With HSE06+D3, we obtain for TeSe₂ (space group C2) a cell volume per atom of 30 Å³ per atom.

Calculations on Pb₂S₃ (space group R3̄m) with rev-vdW-DF2 yield a cell volume per atom of 25 Å³ per atom.